Simulation summary

## the reaction Ru(CH3)Cp(CO)2* → Ru(CH3)(CO)2* + (Cp)* on Ru(0001)
harmonic transition-state theory on r²SCAN+rVV10//rev-vdW-DF2 results
remark: the same calculation in rev-vdW-DF2 missed its lab check on barriers; it probably has a faster way to split; DFT didn't follow the whole path
log10 of the forward rate constant in s⁻¹ (200 °C): 5.2
log10 of the forward rate constant in s⁻¹ (300 °C): 6.6
log10 of the forward rate constant in s⁻¹ (400 °C): 7.6
log10 of the backward rate constant in s⁻¹ (300 °C, per site at unit coverages): -4.6
log10 of the reaction probability per collision from the gas (300 °C): 0.0